Computed values

rhombohedral TiIn2MgO6 in R3, T/K = 600
functional: r²SCAN
frequency at which the normalised accumulated lattice thermal conductivity for 100 nm crystallites reaches 50%: 75 cm⁻¹
frequency at which the normalised accumulated lattice thermal conductivity for 100 nm crystallites reaches 90%: 157 cm⁻¹

monoclinic LaCN2F in P21/m, T/K = 300
functional: r²SCAN
frequency at which the normalised accumulated lattice thermal conductivity for 100 nm crystallites reaches 50%: 68 cm⁻¹
frequency at which the normalised accumulated lattice thermal conductivity for 100 nm crystallites reaches 90%: 232 cm⁻¹

rhombohedral SmRbS2 in R-3m, T/K = 300
functional: r2SCAN+rVV10
frequency at which the normalised accumulated lattice thermal conductivity for 100 nm crystallites reaches 50%: 63 cm⁻¹
frequency at which the normalised accumulated lattice thermal conductivity for 100 nm crystallites reaches 90%: 120 cm⁻¹

monoclinic Nb3CuO8 in P21/c, T/K = 300
functional: r²SCAN
frequency at which the normalised accumulated lattice thermal conductivity for 100 nm crystallites reaches 50%: 59 cm⁻¹
frequency at which the normalised accumulated lattice thermal conductivity for 100 nm crystallites reaches 90%: 247 cm⁻¹

orthorhombic CuNa2As in Cmcm, T/K = 300
functional: r²SCAN
frequency at which the normalised accumulated lattice thermal conductivity for 100 nm crystallites reaches 50%: 58 cm⁻¹
frequency at which the normalised accumulated lattice thermal conductivity for 100 nm crystallites reaches 90%: 146 cm⁻¹

monoclinic Cu2GeS3, T/K = 300
functional: r²SCAN
frequency at which the normalised accumulated lattice thermal conductivity for 100 nm crystallites reaches 50%: 50 cm⁻¹
frequency at which the normalised accumulated lattice thermal conductivity for 100 nm crystallites reaches 90%: 87 cm⁻¹

garnet-type Cr2Li3Na3F12, T/K = 300
functional: r2SCAN+U
frequency at which the normalised accumulated lattice thermal conductivity for 100 nm crystallites reaches 50%: 56 cm⁻¹
frequency at which the normalised accumulated lattice thermal conductivity for 100 nm crystallites reaches 90%: 447 cm⁻¹

RhSbP in P21/c, at 600 K
functional: r²SCAN
frequency at which the normalised accumulated lattice thermal conductivity for 100 nm crystallites reaches 50%: 85 cm⁻¹
frequency at which the normalised accumulated lattice thermal conductivity for 100 nm crystallites reaches 90%: 147 cm⁻¹

BaLaCuS3 in Pnma, at 600 K
functional: r2SCAN+rVV10
frequency at which the normalised accumulated lattice thermal conductivity for 100 nm crystallites reaches 50%: 47 cm⁻¹
frequency at which the normalised accumulated lattice thermal conductivity for 100 nm crystallites reaches 90%: 120 cm⁻¹

rhombohedral W4VSe10 in R3m, T/K = 600
functional: r2SCAN+rVV10
frequency at which the normalised accumulated lattice thermal conductivity for 100 nm crystallites reaches 50%: 76 cm⁻¹
frequency at which the normalised accumulated lattice thermal conductivity for 100 nm crystallites reaches 90%: 121 cm⁻¹

zinc-blende CoO, T/K = 300
functional: r2SCAN+U
frequency at which the normalised accumulated lattice thermal conductivity for 100 nm crystallites reaches 50%: 113 cm⁻¹
frequency at which the normalised accumulated lattice thermal conductivity for 100 nm crystallites reaches 90%: 180 cm⁻¹

tetragonal ZrHfO4 in I41md, T/K = 300
functional: r²SCAN
frequency at which the normalised accumulated lattice thermal conductivity for 100 nm crystallites reaches 50%: 108 cm⁻¹
frequency at which the normalised accumulated lattice thermal conductivity for 100 nm crystallites reaches 90%: 279 cm⁻¹

trigonal AlCaSiH in P3m1, T/K = 600
functional: r²SCAN
frequency at which the normalised accumulated lattice thermal conductivity for 100 nm crystallites reaches 50%: 110 cm⁻¹
frequency at which the normalised accumulated lattice thermal conductivity for 100 nm crystallites reaches 90%: 291 cm⁻¹

orthorhombic Al2EuSe4 in Cccm, T/K = 300
functional: r2SCAN+rVV10
frequency at which the normalised accumulated lattice thermal conductivity for 100 nm crystallites reaches 50%: 59 cm⁻¹
frequency at which the normalised accumulated lattice thermal conductivity for 100 nm crystallites reaches 90%: 188 cm⁻¹

orthorhombic CdCa2As2 in Cmc21, T/K = 600
functional: r2SCAN+rVV10
frequency at which the normalised accumulated lattice thermal conductivity for 100 nm crystallites reaches 50%: 44 cm⁻¹
frequency at which the normalised accumulated lattice thermal conductivity for 100 nm crystallites reaches 90%: 137 cm⁻¹

monoclinic Sn2Cr3Se8 in C2/m, T/K = 600
functional: r²SCAN
frequency at which the normalised accumulated lattice thermal conductivity for 100 nm crystallites reaches 50%: 40 cm⁻¹
frequency at which the normalised accumulated lattice thermal conductivity for 100 nm crystallites reaches 90%: 100 cm⁻¹

CdSb2O6 in P-31m, at 300 K
functional: r²SCAN
frequency at which the normalised accumulated lattice thermal conductivity for 100 nm crystallites reaches 50%: 87 cm⁻¹
frequency at which the normalised accumulated lattice thermal conductivity for 100 nm crystallites reaches 90%: 308 cm⁻¹

monoclinic VC2O6 in P21/c, T/K = 300
functional: r2SCAN+U
frequency at which the normalised accumulated lattice thermal conductivity for 100 nm crystallites reaches 50%: 92 cm⁻¹
frequency at which the normalised accumulated lattice thermal conductivity for 100 nm crystallites reaches 90%: 261 cm⁻¹

In2Te2S in Imm2, at 600 K
functional: r2SCAN+rVV10
frequency at which the normalised accumulated lattice thermal conductivity for 100 nm crystallites reaches 50%: 34 cm⁻¹
frequency at which the normalised accumulated lattice thermal conductivity for 100 nm crystallites reaches 90%: 65 cm⁻¹

rhombohedral RhYBa3O6 in R-3c, T/K = 300
functional: r²SCAN
frequency at which the normalised accumulated lattice thermal conductivity for 100 nm crystallites reaches 50%: 76 cm⁻¹
frequency at which the normalised accumulated lattice thermal conductivity for 100 nm crystallites reaches 90%: 234 cm⁻¹

hexagonal ZnS in P63mc, T/K = 600
functional: r²SCAN
frequency at which the normalised accumulated lattice thermal conductivity for 100 nm crystallites reaches 50%: 68 cm⁻¹
frequency at which the normalised accumulated lattice thermal conductivity for 100 nm crystallites reaches 90%: 138 cm⁻¹

monoclinic Mg2VO7P in Cm, T/K = 300
functional: r²SCAN
frequency at which the normalised accumulated lattice thermal conductivity for 100 nm crystallites reaches 50%: 87 cm⁻¹
frequency at which the normalised accumulated lattice thermal conductivity for 100 nm crystallites reaches 90%: 307 cm⁻¹

K2CaZrSe4 in P2/m, at 600 K
functional: r2SCAN+rVV10
frequency at which the normalised accumulated lattice thermal conductivity for 100 nm crystallites reaches 50%: 65 cm⁻¹
frequency at which the normalised accumulated lattice thermal conductivity for 100 nm crystallites reaches 90%: 136 cm⁻¹

rhombohedral CrIn3O6 in R-3, T/K = 300
functional: r2SCAN+U
frequency at which the normalised accumulated lattice thermal conductivity for 100 nm crystallites reaches 50%: 79 cm⁻¹
frequency at which the normalised accumulated lattice thermal conductivity for 100 nm crystallites reaches 90%: 167 cm⁻¹